Calculated properties

crystal  system  theory  mean bond length from Ti to the ligand's phosphoryl O [Å]  mean bond length from Ti to hydroxide [Å]  mean bond length from Ti to water [Å]  number of hydrogen bonds donated to the outer waters  number of hydrogen bonds accepted from the outer waters
[Ti(HPO4)2(OH)2(H2O)]²⁻ anion in water  octahedral, singlet, ligand bound by 3 phosphoryl O, protonated at phosphoryl O ×2; ligand, in any protonation state: phosphate  B3LYP-D4/C-PCM with 12 explicit outer waters  2.011  1.831  2.338  3  9